First-principles data

The (11-20) facet of ScInN2 (space group R-3m, #166) (8.1 Å film) was studied in DFT-PBEsol, where its surface energy equals 2.24 J/m2.
The (010) surface of MoP2 (space group Cmc21) (22.3 Å film) was studied in DFT-PBE (remark: doubtful: it includes the strain energy of another functional's geometry), where its surface energy equals 1.28 J/m2.
The (010) facet of CoAs2 (space group P2_1/c, #14) (5.8 Å film) was studied in PET-OMat-S (machine-learned potential), where its surface energy equals 1.05 J/m2.
The (100) facet of t-ZrO2 (3.6 Å film) was studied in DFT-r2SCAN, where its surface energy equals 1.04 J/m2. Measurements on ZrO2 (tetragonal, P42/nmc) find a mean surface energy of 0.9 J/m² (powder, nanostructure, surface enthalpy, nanocrystalline, area from XRD crystallite size, oxide melt solution calorimetry).
The (0001) facet of Al2S3 (space group R-3c, #167) (5.4 Å film) was studied in DFT (LDA) (remark: doubtful: it includes the strain energy of another functional's geometry), where its surface energy equals 0.63 J/m2.
The (010) facet of MgCdZn2Te4 (space group Cm, #8) (11.2 Å film) was studied in DFT-PBE, where its surface energy equals 0.24 J/m2.
The (010) facet of GaAl2P2As (space group Imm2, #44) (5.9 Å film) was studied in r²SCAN+D3(BJ), where its surface energy equals 1.14 J/m2.
Within MACE-MPA-0+D3(BJ) (machine-learned potential), the (001) facet of B1 MgS (10.4 Å film) is found to have a surface energy of 0.71 J/m2.
The (001) facet of rutile VO2 (space group P4_2/mnm, #136) (7.0 Å film) was studied in DFT-PBEsol, where its surface energy equals 1.44 J/m2.
The (010) facet of ZnAs (space group Pbca, #61) (7.3 Å film) was studied in PW91 (remark: doubtful: it includes the strain energy of another functional's geometry), where its surface energy equals 0.47 J/m2.
Within PET-MAD-S 1.6 (machine-learned potential), the (100) facet of anti-Ruddlesden-Popper Ca4P2O (11.3 Å film) is found to have a surface energy of 1.05 J/m2.
Within PET-OMat-S (machine-learned potential), the (110) surface of TaNbRu2 (space group P4/mmm) (8.7 Å film) is found to have a surface energy of 2.31 J/m2.
Within r²SCAN+rVV10, the (11-20) facet of CuGaSSe (space group P3m1, #156) (7.7 Å film) (remark: doubtful: it includes the strain energy of another functional's geometry) is found to have a surface energy of 0.32 J/m2.
Within DFT (LDA), the (111) facet of L12 PtNi3 (8.3 Å film) (remark: doubtful: it includes the strain energy of another functional's geometry) is found to have a surface energy of 2.63 J/m2.
The (11-20) facet of YGa2 (space group P6/mmm, #191) (10.6 Å film) was studied in DFT-r2SCAN (remark: doubtful: it includes the strain energy of another functional's geometry), where its surface energy equals 1.43 J/m2.
Within PET-MAD-S 1.6 (machine-learned potential), the (10-10) facet of wurtzite HgS (space group P6_3mc, #186) (3.7 Å film) is found to have a surface energy of 0.18 J/m2.
Within DFT-PBE, the (001) facet of SrI2 (space group Pnma, #62) (17.0 Å film) is found to have a surface energy of 0.34 J/m2.
The (100) surface of Hf4CN (space group Cmmm) (11.4 Å film) was studied in SevenNet-0 (machine-learned potential), where its surface energy equals 1.90 J/m2.
Within PET-OMat-S+D3(BJ) (machine-learned potential), the (010) facet of Zn2SO (space group Cm, #8) (5.2 Å film) is found to have a surface energy of 0.80 J/m2.
The (10-10) facet of hexagonal CdS (7.2 Å film) was studied in DFT-PBE (remark: doubtful: it includes the strain energy of another functional's geometry), where its surface energy equals 0.31 J/m2.
The (110) surface of CrTiHfN3 (space group I4mm) (8.6 Å film) was studied in MACE-MPA-0 (machine-learned potential), where its surface energy equals 1.15 J/m2.
The (010) facet of SnSiO4 (space group Cmmm, #65) (6.4 Å film) was studied in SevenNet-0 (machine-learned potential), where its surface energy equals 0.89 J/m2.
The (001) facet of Ti2CrN3 (space group Immm, #71) (4.4 Å film) was studied in PET-OMat-S (machine-learned potential), where its surface energy equals 2.57 J/m2.
The (100) surface of BaLaGaO4 (space group I4mm) (4.0 Å film) was studied in CHGNet 0.3.0 (machine-learned potential), where its surface energy equals 0.55 J/m2.
Within rVV10, the (010) facet of TiVSi4 (space group Amm2, #38) (6.9 Å film) (remark: doubtful: it includes the strain energy of another functional's geometry) is found to have a surface energy of 1.81 J/m2.
The (11-20) facet of Y2Ni2BiSb (space group R3m, #160) (6.7 Å film) was studied in MACE-MPA-0 (machine-learned potential), where its surface energy equals 1.10 J/m2.
The (110) facet of Heusler VMn2Al (8.1 Å film) was studied in DFT-r2SCAN (remark: doubtful), where its surface energy equals 1.95 J/m2.
Within DFT (LDA), the (110) facet of tetragonal WSi2 (space group I4/mmm, #139) (11.3 Å film) (remark: doubtful: it includes the strain energy of another functional's geometry) is found to have a surface energy of 2.73 J/m2.
The (10-10) facet of AlCu (space group R-3m, #166) (4.8 Å film) was studied in DFT-PBE, where its surface energy equals 1.02 J/m2.
Within PET-OMat-S (machine-learned potential), the (11-20) facet of Ti3NbN4 (space group R-3m, #166) (6.0 Å film) is found to have a surface energy of 2.41 J/m2.
The (001) surface of rock-salt LiCl (space group Fm-3m) (15.4 Å film) was studied in r²SCAN+D3(BJ), where its surface energy equals 0.32 J/m2.
The (110) surface of CsCl-type CsH (space group Pm-3m) (5.4 Å film) was studied in DFT-PBE, where its surface energy equals 0.14 J/m2.